Simulation summary

amorphous HfO2 with 6.7 OH per nm², reaction InCp → In* + C5H5* (InCp = (cyclopentadienyl)indium), 1.19 nm² cell
functional: optB88-vdW//r2SCAN+rVV10
remark: not checked against measurements; one patch of a glass that a learned potential made
ΔE<sub>r</sub> for forming the adsorbed products from the non-interacting reactants: -0.40 eV

TiN(111) with a full layer of O in the places of the next N, and H on one O in three, carrying the product of O-H* + MoO<sub>2</sub>Br<sub>2</sub> → O-MoO<sub>2</sub>Br* + HBr, reaction MoO2Br* + H2 → MoHO2* + HBr, 0.93 nm² cell
functional: r2SCAN+rVV10
remark: not checked against measurements; a structure isn't fully relaxed
ΔE<sub>r</sub> for forming the adsorbed products from the non-interacting reactants: 1.17 eV
energy of the separated products relative to the separated reactants: 1.50 eV
by-product desorption energy: 0.33 eV

chlorine-functionalized SiO<sub>2</sub>(101) in the α-cristobalite phase with 4.9 Cl per nm², reaction Mo(PhEt)2 → Mo(PhEt)* + PhEt (Mo(PhEt)2 = bis(ethylbenzene)molybdenum), 1.63 nm² cell
functional: optB88-vdW//r2SCAN+rVV10
remark: not checked against measurements
energy of the separated products relative to the separated reactants: 2.00 eV